DFT results

r²SCAN+rVV10 predicts that MgCp2 adsorbed on β-Si3N4(0001) with 6.0 F and 6.0 NH per nm² (coverage 0.67 per nm², intact) has a sum of the net atomic Bader charges over the adsorbate of 0.04 e and a vacuum level shift upon adsorption of -0.17 eV. binary-encounter-Bethe (BEB) theory on Hartree-Fock orbitals with an ωB97M-V threshold predicts that gaseous Ga(CH2Ph)Cl2 (name: (benzyl)dichlorogallium) (remark: not checked against measurements) has a total electron impact ionisation cross-section at 70 eV of 23.1 Å², a total electron impact ionisation cross-section at 100 eV of 22.5 Å², a total electron impact ionisation cross-section at 200 eV of 17.9 Å², a total electron impact ionisation cross-section at 500 eV of 10.6 Å² and a total electron impact ionisation cross-section at 1000 eV of 6.52 Å². DFT-PBEsol gives the Σ5 (210)[001] symmetric tilt grain boundary in fcc Ag (remark: not checked against measurements) a W_sep of 1.77 J/m2. HSE06 on r²SCAN+rVV10 geometries predicts that free-standing HfO2(111) (cubic P-43m parent phase, thickness of 2 cation layers) (bare) (remark: not checked against measurements; the film left that phase as it relaxed, and what it became depends on the search) has a surface excess energy per unit area relative to the parent crystal, averaged over both sides of 1.069 J/m2, an E_rel (reference: bulk monoclinic P21/c) of 924.7 meV per cation and an absolute vacuum-level difference between the two surfaces of 0.00 eV. rev-vdW-DF2 gives NiCp2 adsorbed on Ni/Si-terminated NiSi(111) precovered with 1.9 (Cp) per nm² (1.54 nm² cell) a Bader net charge Q_ads of -1.07 e, a work function change upon adsorption, ΔΦ of 0.18 eV and a top harmonic vibrational frequency of the adsorbed species of 3156 cm-1. HISS gives substitutional N at the O site in amorphous In2O3 (mean over sites) (remark: a learned potential made the glass; not checked against measurements, and a related check on crystals missed; a single hole may be bound too weakly) an effective correlation energy U_eff of 0.14 eV. DFT-r2SCAN predicts that an In atom (bonded to 5 O; to 6 O without the defect; 2.71 Å from the defect) at an O vacancy (charge +2; the missing O was bonded to 4 In; nearest metals In at 2.1 Å, In at 2.3 Å, In at 2.7 Å, In at 2.9 Å and In at 3.2 Å) in non-crystalline In–Ga–Zn oxide with [In]:[Ga]:[Zn] = 10:1:1 (remark: not checked against measurements; a learned potential made the glass; without the cell's charged background, about 0.2 eV higher per unit of positive charge; with the core hole its sign may differ) has an In 1s BE shift (initial state only) vs. mean In BE of the defect-free film of 0.04 eV and an initial-state In 1s core-level shift (CLS) from the same atom's binding energy in the pristine structure of 0.09 eV. DFT-HSE06 predicts that the Σ3 (55-1)/(117)[1-10] asymmetric tilt grain boundary in rock-salt MgO (remark: from thin grains and few k-points, so it can be tenths of an eV off; the two grains' band edges are offset, which narrows the gap) has a calculated energy gap Eg of 4.35 eV, a topmost occupied level with respect to the bulk VBM of 0.27 eV and a lowest unoccupied level with respect to the bulk conduction band bottom of -1.30 eV. scalar-relativistic MP2 predicts that an isolated pair of neutral N and Ga atoms (lowest electronic state found, relative to the separate atoms) (remark: not checked against measurements) has a two-body interaction energy at 0.125 Å separation of 10349.7 eV, a two-body interaction energy at 0.15 Å separation of 7455.1 eV, a two-body interaction energy at 0.2 Å separation of 4224.8 eV, a two-body interaction energy at 0.25 Å separation of 2637.5 eV, a two-body interaction energy at 0.3 Å separation of 1777.1 eV and a two-body interaction energy at 0.35 Å separation of 1243.3 eV. DFT-r2SCAN predicts that a Si-on-Hf antisite in zircon-type hafnium silicate (charge -2) (remark: such values missed their lab check) has an initial-state O 1s BE shift vs. pristine bulk (one atom at 1.9 Å from the defect center, lower-valued of 2 distinct environments there) of -0.43 eV, an O 1s BE shift vs. defect-free bulk in the initial-state approximation (single atom 1.9 Å from the defect centre, higher-valued of 2 environments at this distance) of -0.31 eV, an initial-state chemical shift of the oxygen 1s binding energy for one atom 2.1 Å from the centre of the defect, referenced to the perfect lattice of -0.57 eV, an initial-state chemical shift of the oxygen 1s binding energy for one atom 2.4 Å from the centre of the defect, referenced to the perfect lattice of -1.11 eV, an initial-state chemical shift of the oxygen 1s binding energy for one atom 2.5 Å from the centre of the defect, referenced to the perfect lattice of -1.67 eV and an initial-state O 1s BE shift vs. pristine bulk (one atom at 2.6 Å from the defect center, lower-valued of 2 distinct environments there) of -1.80 eV. r²SCAN ΔSCF on r²SCAN+rVV10 geometries gives a surface Ti atom (bonded to 5 N, and to F of the adsorbate; 0.1 Å above the adsorbate-free surface's top heavy atom) beside reacted hexafluoroacetylacetone (enol) (split into C5H2F5O2 (on Ti) and F (on Ti)) on clean TiN(100) surface (coverage 0.86 per nm²) (remark: its lab check passed, but had no case like this; other products may be lower) a Ti 2p3/2 BE shift from the substrate signal of 0.89 eV, an initial-state Ti 2p3/2 chemical shift referenced to the substrate signal of 0.85 eV and a final-state contribution to the Ti 2p3/2 core-level shift relative to the substrate peak of 0.04 eV. transition-state theory on r²SCAN+rVV10 (no better than guessing on published processes) predicts that the initial uptake of HfCl4 after the inhibitor trimethoxy(phenyl)silane (100 Pa; a layer with a one-molecule gap in each cell wherever it stays) on pristine Cu(111) compared to a-HfO2 with a surface OH density of 6.7 per nm² (precursor at 10 Pa) (remark: this method missed its lab check on sticking probabilities; first steps on ideal surfaces, not a film's selectivity; one patch of a glass that a learned potential made; the limits are for a further step that takes 1 s or no time; this approach missed its lab check on selectivity; uptake on HfO2 is rough) has a lower limit of the common logarithm of the Cu(111)-to-HfO2 uptake-rate ratio at 150 °C of -3.0, a lower limit of the common logarithm of the Cu(111)-to-HfO2 uptake-rate ratio at 250 °C of -5.5, a lower limit of the common logarithm of the Cu(111)-to-HfO2 uptake-rate ratio at 350 °C of -7.2, an upper end of the range of log10(rate on Cu(111) / rate on HfO2) for uptake at 150 °C of 0.0, an upper end of the range of log10(rate on Cu(111) / rate on HfO2) for uptake at 250 °C of 0.0 and an upper end of the range of log10(rate on Cu(111) / rate on HfO2) for uptake at 350 °C of 0.0. rev-vdW-DF2 gives the surface reaction Ti(CH3)2(ads) → Ti(CH2)(CH3)(ads) + H(ads) on C49-TiSi2(021) with Si termination (lattice parameters a < c < b) (remark: this method missed its lab check; a bond is so stretched that an adsorbate may be little more than its pieces; the barrier may be far too high, as the path may not begin at the reactant's lowest pose) an activation energy from the adsorbed reactant of 0.69 eV. PBEsol at r²SCAN's lattice predicts that H in an interstitial position complexed with a Ga monovacancy in IGZO (P2/m, No. 10) (Ga and Zn ordered in rows, charge -2, Cs symmetry) has a d(H–O) at the defect of 1.003 angstrom and a H...O separation between the hydrogen of the defect and the closest acceptor it points towards of 1.981 angstrom. LAK + Boltzmann transport predicts that H adatom on MnP-type RhSi(010), one per surface cell (142 Å² surface cell) (remark: the same calculation in r2SCAN missed its lab check on pure metals) has a surface diffuseness 1 − p (0 = fully specular) of 0.733, a direction-averaged (ρ − ρ_bulk)·d per surface of a thick film of 148.57 μΩ cm nm, a resistivity increase due to surface scattering times film thickness, per surface, for thick films carrying current along [100] of 243.36 μΩ cm nm, a resistivity increase due to surface scattering times film thickness, per surface, for thick films carrying current along [001] of 53.61 μΩ cm nm, a diffuse scattering cross section per defect of 4.9 Å² and a defect-induced increase in the resistivity-thickness product, scaled to a defect density of 1 nm⁻² of 10.01 μΩ cm nm. harmonic transition-state theory on RPBE//rev-vdW-DF2 predicts that CH3C(C)O* → CH3CO* + C* on Ni(111) has a base-10 logarithm of the forward reaction rate constant in s⁻¹ at 200 °C of -1.2, a base-10 logarithm of the forward reaction rate constant in s⁻¹ at 300 °C of 1.2, a base-10 logarithm of the forward reaction rate constant in s⁻¹ at 400 °C of 2.9 and a log10 of the reverse rate constant in s⁻¹ at 300 °C, per site at unit coverages of 7.6. rev-vdW-DF2 predicts that single Ru atom on free-standing monolayer 1H-TaS2 with a single Ta vacancy (where it lands, in a periodic sheet of 47 atoms) has a work function on the adatom side of the sheet of 6.05 eV. rev-vdW-DF2 gives CH3CH2CH3 on (010)-oriented ScSi with a mixed Sc/Si terminating layer (crystal axes chosen so that c < a < b) (remark: the program warned about an electronic state) an intra-adsorbate C–C bond length of 1.53 angstrom. PBE0-D3(BJ)/SMD//B3LYP-D4 with 12 explicit outer waters gives the aqueous equilibrium [Fe(NH3)2(H2O)4]³⁺ ⇌ [Fe(NH3)2(OH)(H2O)3]²⁺ + H⁺ (remark: the same calculation in ωB97M-V/SMD missed its lab check; the method's mean absolute error on like measurements is 2.2 log units) an acidity constant pK_a at 25 °C of 3.3. PBE0-D3(BJ)//ωB97X-D3(BJ) gives the gas-phase dissociative electron attachment e⁻ + InMe2(Me-amd) → InMe2 + Me-amd⁻ (Me-amd: N,N'-dimethylacetamidinato) (remark: not checked against measurements) a thermodynamic threshold energy at 0 K of 1.91 eV. a collision-limit estimate on ωB97M(2)//PBE0-D3(BJ) predicts that the gas-phase reaction [GeBr2]2 → 2 GeBr2 (remark: not checked against measurements) has an upper-limit estimate of log10(k∞ / s⁻¹) at T = 200 °C of 10.0, an upper-limit estimate of log10(k∞ / s⁻¹) at T = 300 °C of 11.5 and an upper-limit estimate of log10(k∞ / s⁻¹) at T = 400 °C of 12.6. DFT-r2SCAN predicts that a periodically ordered alloy containing 1 Zn_Al per 8 Al lattice sites in aluminum nitride (P6_3mc, No. 186) (wurtzite structure, neutral Al7ZnN8 cell of symmetry P3m1, in shear on (10-10) along [-12-10], other stresses relaxed) has an Al-N bond length (most elongated bond of this type) under a shear strain of 17.5% of 1.930 angstrom, an Al-N bond length (most elongated bond of this type) under a shear strain of 21% of 1.938 angstrom, an Al-N bond length (most elongated bond of this type) under a shear strain of 23.3% of 1.942 angstrom, an Al-N bond length (most elongated bond of this type) under a shear strain of 24.5% of 1.943 angstrom, an Al-N bond length (most elongated bond of this type) under a shear strain of 26.2% of 1.939 angstrom and an Al-N bond length (most elongated bond of this type) under a shear strain of 28% of 1.923 angstrom. r²SCAN with HSE06 band edges predicts that P incorporated on the In sublattice in ordered In0.125Al0.875N (Cm, No. 8) (an ordered alloy, with chemical potentials relative to the elements of -1.29 eV for P and 0 eV for In) (remark: not checked against measurements) has a charge-state +2 formation energy (EF at the VB maximum) of -4.63 eV, a charge-state 0 formation energy (EF at the VB maximum) of 3.40 eV and a formation energy with the Fermi level at midgap of -0.10 eV. PBEsol ΔSCF on r²SCAN+rVV10 geometries predicts that a C atom (in C4H10Al; bonded to 2 H, C and Al; one of 2 alike) of reacted AlEt3 (split into C4H10Al (on O) and C2H5 (on Mo)) on Mo(110), with half a layer of O in threefold hollows (2×1) (coverage 0.89 per nm²) (remark: not checked against measurements; other products may be lower) has a core-level C 1s binding-energy shift (relative to C bonded to 2 H, C and Al in gaseous AlEt3, after adding the adsorbate-free surface's work function) of -1.08 eV.